{"compound": "O₂₄P₆Sn₃W", "space_group": "R3", "method": "r2SCAN meta-GGA", "frequency of the most intense IR-active phonon [cm-1]": 872, "maximum IR mode intensity [km/mol]": 7942, "total IR intensity [km/mol]": 35774, "wavenumber of the highest-lying longitudinal polar phonon [cm-1]": 1289}
{"compound": "MgSSeZn", "space_group": "P3m1", "method": "r2SCAN meta-GGA", "frequency of the most intense IR-active phonon [cm-1]": 349, "maximum IR mode intensity [km/mol]": 479, "total IR intensity [km/mol]": 1149, "wavenumber of the highest-lying longitudinal polar phonon [cm-1]": 389}
{"compound": "Ag₂F₄Mg", "space_group": "Cmmm", "method": "r2SCAN meta-GGA", "frequency of the most intense IR-active phonon [cm-1]": 400, "maximum IR mode intensity [km/mol]": 249, "total IR intensity [km/mol]": 1400, "wavenumber of the highest-lying longitudinal polar phonon [cm-1]": 517}
{"compound": "AlLa₃S₆", "space_group": "Cmc2₁", "method": "r2SCAN+rVV10 and r2SCAN", "frequency of the most intense IR-active phonon [cm-1]": 215, "maximum IR mode intensity [km/mol]": 596, "total IR intensity [km/mol]": 5106, "wavenumber of the highest-lying longitudinal polar phonon [cm-1]": 467}
{"compound": "CaO₇P₂V", "space_group": "P1̄", "method": "r2SCAN+U and HSE06", "frequency of the most intense IR-active phonon [cm-1]": 1134, "maximum IR mode intensity [km/mol]": 1156, "total IR intensity [km/mol]": 7430, "wavenumber of the highest-lying longitudinal polar phonon [cm-1]": 1240}
{"compound": "TlMgAsO₄·6H₂O", "space_group": "Pmn2₁", "method": "r2SCAN+rVV10 and r2SCAN", "frequency of the most intense IR-active phonon [cm-1]": 3113, "maximum IR mode intensity [km/mol]": 5390, "total IR intensity [km/mol]": 36716, "wavenumber of the highest-lying longitudinal polar phonon [cm-1]": 3539}
{"compound": "Se3S2", "space_group": "Cc", "method": "r2SCAN+rVV10 and r2SCAN", "frequency of the most intense IR-active phonon [cm-1]": 355, "maximum IR mode intensity [km/mol]": 15.5, "total IR intensity [km/mol]": 61.6, "wavenumber of the highest-lying longitudinal polar phonon [cm-1]": 424}
{"compound": "LiNaSe", "space_group": "Pnma", "method": "r2SCAN meta-GGA", "frequency of the most intense IR-active phonon [cm-1]": 325, "maximum IR mode intensity [km/mol]": 127, "total IR intensity [km/mol]": 682, "wavenumber of the highest-lying longitudinal polar phonon [cm-1]": 381}
{"compound": "CsP7", "space_group": "Pbcm", "method": "r2SCAN+rVV10 and r2SCAN", "frequency of the most intense IR-active phonon [cm-1]": 194, "maximum IR mode intensity [km/mol]": 58.8, "total IR intensity [km/mol]": 241, "wavenumber of the highest-lying longitudinal polar phonon [cm-1]": 487}
{"compound": "PrP3O9·3H2O", "space_group": "P-6", "method": "r2SCAN meta-GGA", "frequency of the most intense IR-active phonon [cm-1]": 1025, "maximum IR mode intensity [km/mol]": 3388, "total IR intensity [km/mol]": 15213, "wavenumber of the highest-lying longitudinal polar phonon [cm-1]": 3748}
{"compound": "Ca2NbO3N", "space_group": "Cmc21", "method": "r2SCAN meta-GGA", "frequency of the most intense IR-active phonon [cm-1]": 745, "maximum IR mode intensity [km/mol]": 1130, "total IR intensity [km/mol]": 8583, "wavenumber of the highest-lying longitudinal polar phonon [cm-1]": 973}
{"compound": "Na2BaCoV2O8", "space_group": "P-3", "method": "r2SCAN+U and HSE06", "frequency of the most intense IR-active phonon [cm-1]": 803, "maximum IR mode intensity [km/mol]": 4905, "total IR intensity [km/mol]": 8917, "wavenumber of the highest-lying longitudinal polar phonon [cm-1]": 953}